rev-vdW-DF2 gives ReS4W (space group No. 187) (at 6 GPa) a net magnetic moment of 0.0 μB per atom.